First-principles data

VSnSe4, sheet / DFT (PBEsol) / density of states N(E) averaged over approximately E$_{F}$ ± 0.4 eV 0.458 states/eV per atom / degree of spin polarisation around E$_{F}$ 1.34 % / largest on-site spin moment 0.392 Bohr magnetons
Ga$_{4}$NPAs$_{2}$ (space group Pmm2, No. 25), point defect Si$_{P}$, sublattice concentration 1/4 / r2SCAN meta-GGA / density of states N(E) averaged over approximately E$_{F}$ ± 0.4 eV 0.149 states/eV per atom
La$_{2}$NiSn$_{4}$(110) (space group Amm2, No. 38), 8.0-Å-thick slab / r2SCAN meta-GGA / surface energy 1.00 J/m²
MnAuCuAl (space group F-43m), neutral Au-on-Mn antisite, 32-atom cell / mTASK / density of states N(E) averaged over approximately E$_{F}$ ± 0.4 eV 0.258 states/eV per atom / degree of spin polarisation around E$_{F}$ -11.16 % / net μ$_{spin}$ per cell 30.24 Bohr magnetons / largest on-site spin moment 4.322 Bohr magnetons
Ni$_{4}$Zn$_{3}$Ge(100) (space group I4/mmm, No. 139), 3.8-Å-thick slab / DFT-LDA / WF 4.36 eV
SrNi11AuB6 (space group Cm) / BLYP / density of states N(E) averaged over approximately E$_{F}$ ± 0.4 eV 0.480 states/eV per atom
pilsenite (Bi$_{4}$Te$_{3}$), (11-20)-oriented surface, 9.0-Å-thick slab / DFT-LDA (remark: doubtful: it includes the strain energy of another functional's geometry) / surface energy 0.52 J/m²
Sr3MgIn (space group C2/c), Sn substituting for In, 1 in 6 / HSE06 hybrid DFT / density of states N(E) averaged over approximately E$_{F}$ ± 0.4 eV 0.559 states/eV per atom
δ-TiH$_{2}$(111), 15.2-Å-thick slab / r2SCAN meta-GGA / surface energy 1.34 J/m²
SnGe2SiO8 (space group P2/m) / r2SCAN meta-GGA / static ε$_{r}$ 12.4
Ba$_{2}$SiO$_{2}$S$_{2}$(010) (space group P2$_{1}$/m, No. 11), 12.1-Å-thick slab / DFT (PBEsol) / surface energy 0.49 J/m²
Zr$_{3}$In$_{2}$Al (space group P4/mmm, No. 123) / r2SCAN meta-GGA / lattice parameter along the a axis 3.110 Å / lattice parameter c 13.05 Å / calculated density 6.974 g/cc / average nearest-neighbour interatomic distance 3.041 Å / mean interatomic distance between aluminum and its 12 nearest neighbouring atoms 3.018 Å